monoclinic MoWSSe3 in P21/m, sheet, 2 layers by r2SCAN+D3(BJ) -> hole mass (harmonic mean over directions) 1.064 m_e
monoclinic Pb2CdBa3Sr2Te8 in C2/m by r2SCAN (remark: doubtful) -> hole mass (harmonic mean over directions) 0.461 m_e